r2SCAN gives the Mn₆Ge₂P (101̄0) surface in P6̄2m, no. 189 (10.9 Å slab) a density of states within about 0.2 eV of the Fermi level of 0.380 states/eV per atom, a spin polarisation near the Fermi level of -22.81 % and a largest spin moment on one atom of 3.750 μB. vdW-DF2 predicts that gold at the palladium position (AuPd) (site 3 of 3) in Sr₂Pd₄Ge₃Si in P4̄m2, no. 115 (1 in every 16 substituted) has a density of states within about 0.4 eV of the Fermi level of 0.497 states/eV per atom. SCAN+rVV10 predicts that Y6CSe3S2 in C2/m has a density of states within about 0.4 eV of the Fermi level of 0.339 states/eV per atom. HSE12 gives bcc Nb a density of states within about 0.4 eV of the Fermi level of 1.104 states/eV per atom. r2SCAN gives a neutral copper-site vacancy (VCu) in Ru₂NiCu in P2/m, no. 10 (supercell of 32 atoms) a mean outward shift of the defect site's first shell of neighbours of -0.035 Å and a largest shift of a host atom of 0.049 Å. PBEsol gives lead at the gallium position (PbGa) in full-Heusler Co₂MnGa (1 in every 8 substituted) a density of states within about 0.4 eV of the Fermi level of 0.689 states/eV per atom, a spin polarisation near the Fermi level of 54.07 % and a largest spin moment on one atom of 2.795 μB. LDA gives the Ti₆In₂O (111) surface in Fm3̄m, no. 225 (19.1 Å slab) a work function of 4.56 eV. PBEsol gives Ga3Al2B10P15 in P1 (far pair) (remark: doubtful: the reference from which the result counts may be unsound) an interaction energy of the pair (negative for attraction) of -0.061 eV. HSEsol predicts that a (112̄0) surface slab of CaCu₂Al (~10 Å thick, outermost Al replaced by Sn) has a computed band gap of 0.00 eV. BEEF-vdW predicts that cobalt at the iridium position (CoIr) in NbRuIr₂ in P4/mmm, no. 123 (1 in every 16 substituted) has a density of states within about 0.4 eV of the Fermi level of 0.733 states/eV per atom. MGGAC predicts that aluminum at the platinum position (AlPt) in 1T-PtSe₂ (1 in every 9 substituted) has a density of states within about 0.4 eV of the Fermi level of 0.158 states/eV per atom. HISS predicts that the YFe₂Ge₂ (100) surface in I4/mmm, no. 139 (7.9 Å slab) has a net magnetic moment of 1.05 μB/atom.